First-principles data

AuZn2Ge (space group P4/mmm) by r2SCAN -> crystallographic density D_x 10.16 g/cc, nearest-neighbor distance averaged over all atoms 2.610 angstrom, unit-cell parameter a 3.537 angstrom, unit-cell parameter c 5.229 angstrom, mean Ge-site bond distance (CN = 10) 2.779 angstrom
HfTi5Fe4Cu2 (space group I4/mmm) by r2SCAN -> crystallographic density D_x 7.782 g/cc, nearest-neighbor distance averaged over all atoms 2.575 angstrom, unit-cell parameter a 4.217 angstrom, unit-cell parameter c 18.44 angstrom, mean Hf-site bond distance (CN = 14) 2.782 angstrom
InAu3O6 (space group P-1) by r2SCAN -> crystallographic density D_x 9.696 g/cc, unit-cell parameter a 4.257 angstrom, b lattice parameter 5.876 angstrom, unit-cell parameter c 5.877 angstrom, mean In-site bond distance (CN = 6) 2.191 angstrom
Nb3CoNi2Si3 (space group P3m1, No. 156) by r2SCAN -> crystallographic density D_x 6.572 g/cc, nearest-neighbor distance averaged over all atoms 2.395 angstrom, unit-cell parameter a 3.849 angstrom, unit-cell parameter c 10.62 angstrom, mean first-shell distance at the Nb site 2.614 angstrom
lutetium sesquiselenide (Lu2Se3) (space group R-3m, No. 166) by r2SCAN+D3(BJ) -> crystallographic density D_x 6.892 g/cc, nearest-neighbor distance averaged over all atoms 2.742 angstrom, unit-cell parameter a 4.017 angstrom, unit-cell parameter c 30.36 angstrom, mean first-shell distance at the Se site 2.823 angstrom
Ba2SrTlO (space group P4/mmm) by r2SCAN -> crystallographic density D_x 6.134 g/cc, nearest-neighbor distance averaged over all atoms 2.884 angstrom, unit-cell parameter a 5.573 angstrom, unit-cell parameter c 5.079 angstrom, mean Tl-site bond distance (CN = 12) 3.827 angstrom
MoTaS2Se2 (space group P-6m2) by rev-vdW-DF2 -> crystallographic density D_x 6.942 g/cc, nearest-neighbor distance averaged over all atoms 2.507 angstrom, unit-cell parameter a 3.311 angstrom, unit-cell parameter c 12.57 angstrom, mean Ta-site bond distance (CN = 6) 2.475 angstrom
La5KS8 (space group I-4, No. 82) by PBEsol -> crystallographic density D_x 5.040 g/cc, nearest-neighbor distance averaged over all atoms 2.892 angstrom, unit-cell parameter a 8.700 angstrom, unit-cell parameter c 8.619 angstrom, mean K-site bond distance (CN = 4) 3.036 angstrom
NbMo3S2Se6 (space group P3m1) by r2SCAN+D3(BJ) -> crystallographic density D_x 6.315 g/cc, nearest-neighbor distance averaged over all atoms 2.504 angstrom, unit-cell parameter a 3.305 angstrom, unit-cell parameter c 25.53 angstrom, mean Nb-site bond distance (CN = 6) 2.566 angstrom
Rb2KI3Br6 (space group C2/m) by HSE06 -> crystallographic density D_x 3.766 g/cc, nearest-neighbor distance averaged over all atoms 2.944 angstrom, unit-cell parameter a 17.77 angstrom, b lattice parameter 6.539 angstrom, unit-cell parameter c 8.545 angstrom, conventional unit cell angle β 108.1 deg
AuPbBi (space group P3m1, No. 156) by PBEsol -> crystallographic density D_x 12.09 g/cc, nearest-neighbor distance averaged over all atoms 2.841 angstrom, unit-cell parameter a 4.387 angstrom, unit-cell parameter c 5.052 angstrom, mean Pb-site bond distance (CN = 3) 2.889 angstrom
VRu3 (space group Pm-3m, No. 221) by PBEsol -> crystallographic density D_x 11.08 g/cc, nearest-neighbor distance averaged over all atoms 2.657 angstrom, unit-cell parameter a 3.758 angstrom, mean Ru-site bond distance (CN = 12) 2.657 angstrom
BaGe2Te3 (space group P-3m1) by HSE06 -> crystallographic density D_x 5.804 g/cc, nearest-neighbor distance averaged over all atoms 3.110 angstrom, unit-cell parameter a 4.435 angstrom, unit-cell parameter c 22.36 angstrom, mean Ge-site bond distance (CN = 6) 3.047 angstrom
MgAg2TeSe4 (space group Cmmm, No. 65) by r2SCAN -> crystallographic density D_x 6.316 g/cc, nearest-neighbor distance averaged over all atoms 2.733 angstrom
ScPtAgAl (space group F-43m, No. 216) by r2SCAN -> crystallographic density D_x 9.331 g/cc, nearest-neighbor distance averaged over all atoms 2.788 angstrom, unit-cell parameter a 6.438 angstrom, mean Ag-site bond distance (CN = 8) 2.788 angstrom
PtSeS (space group P2/m, No. 10), P2/m-ordered, unlike-pair fraction 58% by HSE06+D3 -> crystallographic density D_x 8.279 g/cc, nearest-neighbor distance averaged over all atoms 2.410 angstrom, unit-cell parameter a 6.250 angstrom, b lattice parameter 3.608 angstrom, unit-cell parameter c 11.08 angstrom, conventional unit cell angle β 100.6 deg
RuPd3Ge4 (space group Pm, No. 6) by r2SCAN -> crystallographic density D_x 9.400 g/cc, nearest-neighbor distance averaged over all atoms 2.481 angstrom, unit-cell parameter a 5.805 angstrom, b lattice parameter 3.343 angstrom, unit-cell parameter c 6.470 angstrom, conventional unit cell angle β 90.06 deg
CsYS2 (space group R-3m, No. 166) by HSE06 -> crystallographic density D_x 4.092 g/cc, nearest-neighbor distance averaged over all atoms 2.949 angstrom, unit-cell parameter a 4.086 angstrom, unit-cell parameter c 24.07 angstrom, mean Y-site bond distance (CN = 6) 2.772 angstrom
Fe2In3 (space group P-3m1, No. 164) by PBEsol -> crystallographic density D_x 8.295 g/cc, nearest-neighbor distance averaged over all atoms 2.576 angstrom, unit-cell parameter a 4.439 angstrom, unit-cell parameter c 5.352 angstrom, mean first-shell distance at the In site 2.893 angstrom
NbHf2TaSi4 (space group Pmmm, No. 47) by r2SCAN -> crystallographic density D_x 9.367 g/cc, nearest-neighbor distance averaged over all atoms 2.631 angstrom, unit-cell parameter a 3.700 angstrom, b lattice parameter 4.697 angstrom, unit-cell parameter c 7.579 angstrom, mean Nb-site bond distance (CN = 4) 2.616 angstrom
WPt3S8 (space group C2/m) by rVV10 -> crystallographic density D_x 7.299 g/cc, nearest-neighbor distance averaged over all atoms 2.429 angstrom, unit-cell parameter a 12.20 angstrom, b lattice parameter 3.567 angstrom, unit-cell parameter c 12.24 angstrom, conventional unit cell angle β 118.8 deg
CoPt7 (space group I4/mmm, No. 139) by PBEsol -> crystallographic density D_x 20.33 g/cc, nearest-neighbor distance averaged over all atoms 2.702 angstrom, unit-cell parameter a 3.869 angstrom, unit-cell parameter c 15.54 angstrom, mean Pt-site bond distance (CN = 12) 2.745 angstrom
PdCu2Cd2 (space group R-3m, No. 166) by r2SCAN -> crystallographic density D_x 9.766 g/cc, nearest-neighbor distance averaged over all atoms 2.668 angstrom, unit-cell parameter a 4.413 angstrom, unit-cell parameter c 13.86 angstrom, mean Cd-site bond distance (CN = 14) 2.909 angstrom
tin ditelluride (SnTe2) (space group P6_3mc, No. 186) by r2SCAN+D3(BJ) -> crystallographic density D_x 6.531 g/cc, nearest-neighbor distance averaged over all atoms 2.965 angstrom, unit-cell parameter a 4.154 angstrom, unit-cell parameter c 12.72 angstrom, mean Sn-site bond distance (CN = 6) 2.967 angstrom
carbon diselenide (CSe2) (space group P4_2/mnm, No. 136), starting from the P41212 structure by r2SCAN+rVV10 -> crystallographic density D_x 3.150 g/cc, nearest-neighbor distance averaged over all atoms 1.692 angstrom, unit-cell parameter a 6.499 angstrom, unit-cell parameter c 4.243 angstrom, closest interatomic contact involving carbon 1.692 angstrom
VSn2TaO8 (space group Immm, No. 71) by HSE06 -> crystallographic density D_x 7.156 g/cc, nearest-neighbor distance averaged over all atoms 1.996 angstrom, unit-cell parameter a 6.599 angstrom, b lattice parameter 6.688 angstrom, unit-cell parameter c 12.56 angstrom, mean V-site bond distance (CN = 6) 2.033 angstrom
Mg3Ga3Si2SbO14 (space group P321) by HSE06 -> crystallographic density D_x 4.446 g/cc, nearest-neighbor distance averaged over all atoms 1.782 angstrom, unit-cell parameter a 7.821 angstrom, unit-cell parameter c 4.823 angstrom, mean Mg-site bond distance (CN = 8) 2.430 angstrom
BaSrAu2S2Br2 (space group P4mm, No. 99) by r2SCAN -> crystallographic density D_x 6.322 g/cc, nearest-neighbor distance averaged over all atoms 2.854 angstrom, unit-cell parameter a 5.119 angstrom, unit-cell parameter c 8.448 angstrom, mean Br-site bond distance (CN = 8) 3.396 angstrom
Ir2AgRh3Ni2Al8 (space group Amm2, No. 38) by r2SCAN -> crystallographic density D_x 8.869 g/cc, nearest-neighbor distance averaged over all atoms 2.562 angstrom, unit-cell parameter a 5.914 angstrom, b lattice parameter 5.925 angstrom, unit-cell parameter c 12.12 angstrom, mean first-shell distance at the Rh site 2.736 angstrom
tantalum disilicide (TaSi2) (space group Pnma, No. 62) by r2SCAN -> crystallographic density D_x 8.618 g/cc, nearest-neighbor distance averaged over all atoms 2.516 angstrom, unit-cell parameter a 6.235 angstrom, b lattice parameter 3.324 angstrom, unit-cell parameter c 8.819 angstrom, mean Ta-site bond distance (CN = 9) 2.685 angstrom [experimental value: TaSi2 (P6222): density = 9.14 g/cm³ (given as specific gravity)]
Zr4PtIn2Ga (space group I4mm) by r2SCAN -> crystallographic density D_x 8.821 g/cc, nearest-neighbor distance averaged over all atoms 2.968 angstrom, unit-cell parameter a 4.389 angstrom, unit-cell parameter c 33.59 angstrom
PrPtPdGa (space group P6_3mc, No. 186) by PBEsol -> crystallographic density D_x 11.22 g/cc, nearest-neighbor distance averaged over all atoms 2.706 angstrom, unit-cell parameter a 4.368 angstrom, unit-cell parameter c 9.178 angstrom, mean Ga-site bond distance (CN = 6) 2.623 angstrom